At the PBEsol, harmonic level, chalcopyrite AgAlTe2 shows a lowest optical phonon at Γ (negative if imaginary) by PBEsol of 32 cm⁻¹, a highest phonon at Γ without the LO shift by PBEsol of 311 cm⁻¹, a lowest phonon among the waves that double the cell (negative if imaginary) by PBEsol of 28 cm⁻¹, a most imaginary phonon (negative, or 0 if there is none) by PBEsol of 0 cm⁻¹, a highest phonon by PBEsol of 327 cm⁻¹ and a mean phonon frequency by PBEsol of 143 cm⁻¹.

According to PBEsol, harmonic, trigonal Ti3Mo2Zn intermetallic in No. 164 has a lowest optical phonon at Γ (negative if imaginary) by PBEsol of 150 cm⁻¹, a highest phonon at Γ without the LO shift by PBEsol of 298 cm⁻¹, a lowest phonon among the waves that double the cell (negative if imaginary) by PBEsol of 76 cm⁻¹, a most imaginary phonon (negative, or 0 if there is none) by PBEsol of 0 cm⁻¹, a top of the phonon spectrum by PBEsol of 298 cm⁻¹ and a mean phonon frequency by PBEsol of 185 cm⁻¹.

According to PBEsol, harmonic, MgAgAs-type ScAuSn (element: Au) has a lowest optical phonon at Γ (negative if imaginary) by PBEsol of 153 cm⁻¹, a highest phonon at Γ without the LO shift by PBEsol of 207 cm⁻¹, a lowest phonon among the waves that double the cell (negative if imaginary) by PBEsol of 64 cm⁻¹, a most imaginary phonon (negative, or 0 if there is none) by PBEsol of 0 cm⁻¹, a top of the phonon spectrum by PBEsol of 243 cm⁻¹ and a mean phonon frequency by PBEsol of 147 cm⁻¹.

At the PBEsol, harmonic level, rhombohedral Sc2Se3 (scandium selenide) in No. 148 shows a lowest optical phonon at Γ (negative if imaginary) by PBEsol of 91 cm⁻¹, a highest phonon at Γ without the LO shift by PBEsol of 312 cm⁻¹, a lowest phonon among the waves that double the cell (negative if imaginary) by PBEsol of 48 cm⁻¹, a most imaginary phonon (negative, or 0 if there is none) by PBEsol of 0 cm⁻¹, a top of the phonon spectrum by PBEsol of 313 cm⁻¹ and a mean phonon frequency by PBEsol of 162 cm⁻¹.

According to PBEsol, harmonic, tetragonal Li2RhP2 (lithium rhodium phosphide) in No. 127 has a lowest optical phonon at Γ (negative if imaginary) by PBEsol of 134 cm⁻¹, a highest phonon at Γ without the LO shift by PBEsol of 486 cm⁻¹, a lowest phonon among the waves that double the cell (negative if imaginary) by PBEsol of 65 cm⁻¹, a most imaginary phonon (negative, or 0 if there is none) by PBEsol of 0 cm⁻¹, a top of the phonon spectrum by PBEsol of 502 cm⁻¹ and a mean phonon frequency by PBEsol of 281 cm⁻¹.

At the PBEsol, harmonic level, hexagonal Li4Ti11B6O12 in No. 189 shows a lowest optical phonon at Γ (negative if imaginary) by PBEsol of -50 cm⁻¹, a highest phonon at Γ without the LO shift by PBEsol of 1066 cm⁻¹, a lowest phonon among the waves that double the cell (negative if imaginary) by PBEsol of 62 cm⁻¹, a most imaginary phonon (negative, or 0 if there is none) by PBEsol of -50 cm⁻¹ and a top of the phonon spectrum by PBEsol of 1066 cm⁻¹.

At the PBEsol, harmonic level, ZnThN2 in R-3m shows a lowest optical phonon at Γ (negative if imaginary) by PBEsol of 104 cm⁻¹, a highest phonon at Γ without the LO shift by PBEsol of 732 cm⁻¹, a lowest phonon among the waves that double the cell (negative if imaginary) by PBEsol of 26 cm⁻¹, a most imaginary phonon (negative, or 0 if there is none) by PBEsol of 0 cm⁻¹, a top of the phonon spectrum by PBEsol of 813 cm⁻¹ and a mean phonon frequency by PBEsol of 297 cm⁻¹.

At the PBEsol, harmonic level, YSn3As4 in Pm-3m shows a lowest optical phonon at Γ (negative if imaginary) by PBEsol of -20 cm⁻¹, a highest phonon at Γ without the LO shift by PBEsol of 203 cm⁻¹, a lowest phonon among the waves that double the cell (negative if imaginary) by PBEsol of 18 cm⁻¹, a most imaginary phonon (negative, or 0 if there is none) by PBEsol of -20 cm⁻¹ and a top of the phonon spectrum by PBEsol of 204 cm⁻¹.

According to PBEsol, harmonic, L21 HoAg2In has a lowest optical phonon at Γ (negative if imaginary) by PBEsol of 95 cm⁻¹, a highest phonon at Γ without the LO shift by PBEsol of 132 cm⁻¹, a lowest phonon among the waves that double the cell (negative if imaginary) by PBEsol of 25 cm⁻¹, a most imaginary phonon (negative, or 0 if there is none) by PBEsol of 0 cm⁻¹, a top of the phonon spectrum by PBEsol of 151 cm⁻¹ and a mean phonon frequency by PBEsol of 96 cm⁻¹.

At the PBEsol, harmonic level, cubic NeIr4P12 in No. 204 (element: Ne) shows a lowest optical phonon at Γ (negative if imaginary) by PBEsol of 146 cm⁻¹, a highest phonon at Γ without the LO shift by PBEsol of 478 cm⁻¹, a lowest phonon among the waves that double the cell (negative if imaginary) by PBEsol of 105 cm⁻¹, a most imaginary phonon (negative, or 0 if there is none) by PBEsol of 0 cm⁻¹, a top of the phonon spectrum by PBEsol of 516 cm⁻¹ and a mean phonon frequency by PBEsol of 305 cm⁻¹.

According to PBEsol, harmonic, Gd2CuCoO6 in R-3 has a lowest optical phonon at Γ (negative if imaginary) by PBEsol of 77 cm⁻¹, a highest phonon at Γ without the LO shift by PBEsol of 618 cm⁻¹, a lowest phonon among the waves that double the cell (negative if imaginary) by PBEsol of 52 cm⁻¹, a most imaginary phonon (negative, or 0 if there is none) by PBEsol of 0 cm⁻¹, a top of the phonon spectrum by PBEsol of 626 cm⁻¹ and a mean phonon frequency by PBEsol of 305 cm⁻¹.

At the PBEsol, harmonic level, rhombohedral BeAl2O4 (beryllium aluminum oxide) in No. 155 shows a lowest optical phonon at Γ (negative if imaginary) by PBEsol of 135 cm⁻¹, a highest phonon at Γ without the LO shift by PBEsol of 1044 cm⁻¹, a lowest phonon among the waves that double the cell (negative if imaginary) by PBEsol of 50 cm⁻¹, a most imaginary phonon (negative, or 0 if there is none) by PBEsol of 0 cm⁻¹, a top of the phonon spectrum by PBEsol of 1134 cm⁻¹ and a mean phonon frequency by PBEsol of 515 cm⁻¹.

At the PBEsol, harmonic level, tetragonal BaRh2Ge2 (barium rhodium germanide) in No. 139 shows a lowest optical phonon at Γ (negative if imaginary) by PBEsol of 96 cm⁻¹, a highest phonon at Γ without the LO shift by PBEsol of 267 cm⁻¹, a lowest phonon among the waves that double the cell (negative if imaginary) by PBEsol of 56 cm⁻¹, a most imaginary phonon (negative, or 0 if there is none) by PBEsol of 0 cm⁻¹, a top of the phonon spectrum by PBEsol of 267 cm⁻¹ and a mean phonon frequency by PBEsol of 159 cm⁻¹.

According to PBEsol, harmonic, orthorhombic CsNaThTe3 (cesium sodium thorium telluride) in No. 63 (element: Cs) has a lowest optical phonon at Γ (negative if imaginary) by PBEsol of 28 cm⁻¹, a highest phonon at Γ without the LO shift by PBEsol of 228 cm⁻¹, a lowest phonon among the waves that double the cell (negative if imaginary) by PBEsol of 14 cm⁻¹, a most imaginary phonon (negative, or 0 if there is none) by PBEsol of 0 cm⁻¹, a top of the phonon spectrum by PBEsol of 230 cm⁻¹ and a mean phonon frequency by PBEsol of 95 cm⁻¹.

According to PBEsol, harmonic, MgTcB4 in Immm has a lowest optical phonon at Γ (negative if imaginary) by PBEsol of 257 cm⁻¹, a highest phonon at Γ without the LO shift by PBEsol of 969 cm⁻¹, a lowest phonon among the waves that double the cell (negative if imaginary) by PBEsol of 82 cm⁻¹, a most imaginary phonon (negative, or 0 if there is none) by PBEsol of 0 cm⁻¹, a top of the phonon spectrum by PBEsol of 981 cm⁻¹ and a mean phonon frequency by PBEsol of 517 cm⁻¹.

At the PBEsol, harmonic level, TlCuBe2Te4 in I-4 shows a lowest optical phonon at Γ (negative if imaginary) by PBEsol of 50 cm⁻¹, a highest phonon at Γ without the LO shift by PBEsol of 486 cm⁻¹, a lowest phonon among the waves that double the cell (negative if imaginary) by PBEsol of 37 cm⁻¹, a most imaginary phonon (negative, or 0 if there is none) by PBEsol of 0 cm⁻¹, a highest phonon by PBEsol of 490 cm⁻¹ and a mean phonon frequency by PBEsol of 188 cm⁻¹.